Computed values

| Compound | Symmetry | Case | Method | Remark | Result |
|---|---|---|---|---|---|
| WMo2CrN4 | P3m1 | - | hybrid DFT (HSE06) | - | density of states within about 0.4 eV of the Fermi level 0.314 states/eV per atom |
| tetragonal ordered Ta0.75Nb0.25Co2 | P-4m2 | V_Ta⁰ defect (next to 12 Co and 4 Ta), 24-site supercell | N12 | - | density of states within about 0.4 eV of the Fermi level 1.597 states/eV per atom; spin polarisation near the Fermi level -12.93 %; net spin moment of the cell 5.449 μB; largest spin moment on one atom 0.442 μB |
| cubic Cr2Ti | Fd-3m | Ca_Ti defect, substituted fraction x = 1/8 | r²SCAN+rVV10 | - | density of states within about 0.4 eV of the Fermi level 0.862 states/eV per atom |
| trigonal As2C2Nb3Ti | P3m1 | Zr_Ti defect, substituted fraction x = 1/4 | EV93 | - | density of states within about 0.4 eV of the Fermi level 0.311 states/eV per atom |
| tetragonal BBe4 | P4/nmm | Zn_Be defect (11-fold site), 2.5% Zn doping | r²SCAN+D4 | - | density of states within about 0.4 eV of the Fermi level 0.082 states/eV per atom |
| tetragonal IrMgPtSc | P4mm | V_Ir⁰ defect, 32-site supercell | SCAN | - | density of states within about 0.4 eV of the Fermi level 0.286 states/eV per atom |
| gamma2-Mn5Al8 | R3m | Pd substituting for Mn (next to 6 Al and 6 Mn), 1 in 10 | optB88-vdW | - | density of states within about 0.4 eV of the Fermi level 0.743 states/eV per atom; spin polarisation near the Fermi level -15.01 %; net spin moment of the cell 19.63 μB; largest spin moment on one atom 2.718 μB |
| rhombohedral CoTa2V3 | R-3m | N_i⁰ defect, 24-site supercell | DFT-PBEsol | - | density of states within about 0.4 eV of the Fermi level 1.022 states/eV per atom |
| tetragonal GaRh9W2 | P4/mmm | - | DFT (r2SCAN) | - | density of states within about 0.4 eV of the Fermi level 0.639 states/eV per atom |
| hexagonal B2InTa3 | P63/mmc | - | WC | - | density of states within about 0.4 eV of the Fermi level 0.295 states/eV per atom |
| hexagonal CNb2P | P63/mmc | V_P⁰ defect, 32-site supercell | DFT (r2SCAN) | - | density of states within about 0.4 eV of the Fermi level 0.360 states/eV per atom |
| theta-Al2Cu | I4/mcm | - | MGGAC | - | density of states within about 0.4 eV of the Fermi level 0.316 states/eV per atom |
| Sc4AuSeS2 | P2/m | neutral Sc vacancy (next to 1 Au, 3 S and 2 Se), 32-atom cell | DFT-PBEsol | - | density of states within about 0.4 eV of the Fermi level 0.556 states/eV per atom |
| CuAu-type IrNb | - | - | HLE17 | - | density of states within about 0.4 eV of the Fermi level 0.886 states/eV per atom |
| orthorhombic Nb14PtW | Cmmm | V_Nb⁰ defect (site 3 of 6), 32-site supercell | DFT-PBEsol | - | density of states within about 0.4 eV of the Fermi level 1.023 states/eV per atom |
| tetragonal Ag5Cu4 | I4/mmm | Ni_Cu defect (8-fold site), 6.25% Ni doping | rev-vdW-DF2 | - | density of states within about 0.4 eV of the Fermi level 0.330 states/eV per atom |
| L21 AlCo2Mn | - | Pb_Mn defect, 12.5% Pb doping | r²SCAN+rVV10 | - | density of states within about 0.4 eV of the Fermi level 0.670 states/eV per atom; spin polarisation near the Fermi level 14.14 %; net spin moment of the cell 32.11 μB; largest spin moment on one atom 3.073 μB |
| orthorhombic Al3CuRh4 | Pmmm | Cu_Al⁰ defect (14-fold site), 32-site supercell | BEEF-vdW | - | density of states within about 0.4 eV of the Fermi level 0.476 states/eV per atom |
| tetragonal Ag3AuSc2 | P4mm | Cd_Ag defect (next to 5 Ag and 5 Sc), substituted fraction x = 1/12 | DFT (r2SCAN) | - | density of states within about 0.4 eV of the Fermi level 0.356 states/eV per atom |
| orthorhombic Ag3La4Pd | Pmm2 | V_Ag⁰ defect (site 3 of 3), 32-site supercell | HISS | - | density of states within about 0.4 eV of the Fermi level 0.798 states/eV per atom |
| Pd14AuBi | P4/mmm | neutral Pd vacancy (site 2 of 5), 32-atom cell | DFT-PBEsol | - | density of states within about 0.4 eV of the Fermi level 1.300 states/eV per atom |
| rhombohedral GaGe3Te4Y8 | R-3m | As_Ge defect, substituted fraction x = 1/6 | hybrid DFT (HSE06) | - | density of states within about 0.4 eV of the Fermi level 0.269 states/eV per atom |
| orthorhombic Ag2InMg8 | Imm2 | Ga_In defect, substituted fraction x = 1/4 | DFT (LDA) | - | density of states within about 0.4 eV of the Fermi level 0.307 states/eV per atom |
| Pt3TeS2Se3 | P3m1 | - | rVV10 | doubtful | density of states within about 0.4 eV of the Fermi level 0.321 states/eV per atom |